DFT results

When LaYMgO4 in Cmcm is calculated with r2SCAN, the formation energy is -3.42 eV/atom.